When adsorbed SiH3(NiPr2) on β-Si3N4(0001) with surface densities of 6.0 nm⁻² OH and 6.0 nm⁻² NH (coverage 0.67 per nm², intact) is calculated with rev-vdW-DF2//r2SCAN+rVV10 (remark: not checked against measurements; the surface is metastable, as it has a lower form), the ΔE_ads (negative means binding) is -0.69 eV.
We ran r2SCAN+rVV10 on t-phase HfO2 (space group P42/nmc) with 12.5 cation% Ti (clamped to the polar phase's (001) plane at 0% biaxial strain, in its own lowest orientation, one quasi-random Hf28Ti4O64 cell) (remark: the tetragonal cell is distorted, and is tetragonal only on average) and found that its effective coordination number (ECN) of Ti is 4.7, its average bond length lav of Ti is 1.907 Å, its effective coordination number (ECN) of Hf is 6.5, its average bond length lav of Hf is 2.118 Å, its effective coordination number (ECN) of O is 3.1 and its average bond length lav of O is 2.087 Å.